First-principles data

Within r2SCAN, the (001) surface of ZrGeTe (space group P4/nmm) (ending in Te over Zr) is found to have a perpendicular relaxation of the outermost tellurium atoms away from the slab's central plane of 0.01 Å.
Within r2SCAN, the (100) surface of TlBaVO4 (space group Pnma) (ending in Tl over 3 O (out of VO3), V (out of VO3) and Ba2O2) is found to have a perpendicular relaxation of the outermost thallium atoms away from the slab's central plane of 0.70 Å.
The (010) face of barium tin phosphide Ba₃SnP₃ (space group P2₁/c, No. 14) (top layer Ba, then P) was studied in r2SCAN+rVV10, where its perpendicular relaxation of the outermost barium atoms away from the slab's central plane equals -0.08 Å.
The (110) surface of MgFe2O4 (space group Fd-3m) (ending in half a plane of O over half a plane of Fe, half a plane of O and MgFeO2) was studied in r2SCAN+U, where its perpendicular relaxation of the outermost oxygen atoms away from the slab's central plane equals -0.07 Å.
Within r2SCAN+rVV10, the (001) face of calcium aluminum antimonide Ca₃AlSb₃ (space group Pnma, No. 62) (top layer Ca, then CaSb) is found to have a perpendicular relaxation of the outermost calcium atoms away from the slab's central plane of -0.42 Å.
The (101) face of lead oxide PbO₂ (space group Pnma, No. 62) (top layer O, then Pb) was studied in r2SCAN, where its perpendicular relaxation of the outermost oxygen atoms away from the slab's central plane equals 0.29 Å.
Within r2SCAN+rVV10, the (110) surface of chalcopyrite CuGaTe2 (space group I-42d) (ending in CuGaTe2 over CuGaTe2) is found to have a perpendicular relaxation of the outermost copper atoms away from the slab's central plane of -0.59 Å and a perpendicular relaxation of the outermost gallium atoms away from the slab's central plane of -0.58 Å.
The (001) surface of Ti4Ge3Si (space group P21/m) (ending in Ge over Ti) was studied in r2SCAN, where its perpendicular relaxation of the outermost germanium atoms away from the slab's central plane equals -0.01 Å.
The (110) face of Ba₃Ca₂Si₂N₆ (space group C2/c, No. 15) (top layer N, then Ba) was studied in r2SCAN, where its perpendicular relaxation of the outermost nitrogen atoms away from the slab's central plane equals -0.57 Å.
The (010) face of potassium gallium telluride K₃GaTe₃ (space group P2₁/c, No. 14) (top layer KTe, then KTe and K) was studied in r2SCAN+rVV10, where its perpendicular relaxation of the outermost tellurium atoms away from the slab's central plane equals -0.29 Å and its perpendicular relaxation of the outermost potassium atoms away from the slab's central plane equals -0.26 Å.
The (110) face of gallium aluminum oxide Ga₂Al₃O₈ (space group C2/m, No. 12) (top layer O, then O and Ga) was studied in r2SCAN, where its perpendicular relaxation of the outermost oxygen atoms away from the slab's central plane equals 0.15 Å.
The (101̄1) face of La-Au compound LaAu₂ (space group P6/mmm, No. 191) (top layer Au, then La) was studied in r2SCAN, where its perpendicular relaxation of the outermost gold atoms away from the slab's central plane equals -0.22 Å.
The (112) face of scheelite-type ScVO₄ (space group I4₁/a, No. 88) (top layer O, then 2 O) was studied in r2SCAN, where its perpendicular relaxation of the outermost oxygen atoms away from the slab's central plane equals -0.07 Å.
Within r2SCAN, the (110) face of tungsten nitride WN (space group Pm3̄m, No. 221) (top layer half a layer of W₂N₂, then WN) is found to have a perpendicular relaxation of the outermost tungsten atoms away from the slab's central plane of -0.29 Å and a perpendicular relaxation of the outermost nitrogen atoms away from the slab's central plane of 0.12 Å.
The (011) face of Ag₂VO(P₂O₇) (space group P2₁/c, No. 14) (top layer Ag (out of Ag₂O), then half a layer of O, half a layer of O, AgO (out of Ag₂O) and O) was studied in r2SCAN+U, where its perpendicular relaxation of the outermost silver atoms away from the slab's central plane equals -0.25 Å.
The (001) face of alpha-NaSbS₂ (top layer NaSbS₂, then NaSbS₂) was studied in r2SCAN, where its perpendicular relaxation of the outermost sulfur atoms away from the slab's central plane equals -0.03 Å, its perpendicular relaxation of the outermost sodium atoms away from the slab's central plane equals 0.02 Å and its perpendicular relaxation of the outermost antimony atoms away from the slab's central plane equals -0.16 Å.
The (001) face of thulium molybdenum silicide Tm₂Mo₃Si₄ (space group P2₁/c, No. 14) (top layer half a layer of Mo, then Tm) was studied in r2SCAN, where its perpendicular relaxation of the outermost molybdenum atoms away from the slab's central plane equals -0.30 Å.
Within r2SCAN, the (010) surface of CuNbO3F (space group P-1) (ending in O over Cu) is found to have a perpendicular relaxation of the outermost oxygen atoms away from the slab's central plane of -0.14 Å.
The (021) face of α-As₂Se₃ (top layer 2 Se, then As) was studied in r2SCAN+rVV10, where its perpendicular relaxation of the outermost selenium atoms away from the slab's central plane equals -0.01 Å.
The (100) surface of Ti4AlBi2 (space group I4/mcm) (ending in half a plane of Bi over Ti, half a plane of Bi and Ti) was studied in r2SCAN, where its perpendicular relaxation of the outermost bismuth atoms away from the slab's central plane equals -0.11 Å.
Within r2SCAN, the (110) face of yttrium gallium fluoride YGaF₆ (space group Fm3̄m, No. 225) (top layer 2 F, then YGaF₂) is found to have a perpendicular relaxation of the outermost fluorine atoms away from the slab's central plane of -0.01 Å.
Within r2SCAN, the (11̄1) face of Cs₂Al₂O(PO₄)₂ (space group P1̄, No. 2) (top layer O, then O and AlO) is found to have a perpendicular relaxation of the outermost oxygen atoms away from the slab's central plane of -1.04 Å.
The (010) face of tantalum boride Ta₅B₆ (space group Cmmm, No. 65) (top layer B, then Ta, Ta, B and B) was studied in r2SCAN, where its perpendicular relaxation of the outermost boron atoms away from the slab's central plane equals -0.21 Å.
Within r2SCAN+rVV10, the (112̄) face of KHC₂O₄ (space group P2₁/c, No. 14) (top layer O, then K) is found to have a perpendicular relaxation of the outermost oxygen atoms away from the slab's central plane of -0.83 Å.